First-principles data

Calculations on Si2MoVN4 [P3m1, #156] with GGA-PBEsol yield a DOS near EF (about ±0.2 eV) of 0.315 states/eV per atom. Calculations on In3GaAl2N6 [P3m1, #156] with M06-SX yield a calculated band gap of 1.9 eV. Calculations on GdNiAs [P63/mmc, #194] (same cell size and shape as LaNiAs) with SevenNet-0 (machine-learned potential) yield a lowest zone-center optical phonon frequency (negative if imaginary) of 52.67 1/cm. Calculations on GeSi4C5 [P3m1] with DFT-LDA yield an orientationally averaged effective hole mass (harmonic average) of 0.586 m0.